HfO2 (Pca21), Si on Hf's site next to a vacancy of O, charge -3, spin 1/2, on the O site with 3 Hf at a mean 2.10 Å, about C1 symmetry, nucleus: O with 4 Hf at 2.14 to 2.23 Å, 3.47 Å from the atom with the most spin; PBEsol on HSE06 geometries (remark: the electron may be partly the host's own); isotropic ¹⁷O HFCC: -11.3 MHz; anisotropic ¹⁷O hyperfine coupling constant b (A∥ = a + 2b): -5.06 MHz; ¹⁷O NQCC: 1.21 MHz; Voronoi atomic spin population ρ: 0.060 electrons